Within r2SCAN meta-GGA, BiPd2Zr2 (#127) is found to have a ρλ figure of merit along the worst transport axis of 37.0 ×10⁻¹⁶ Ω m².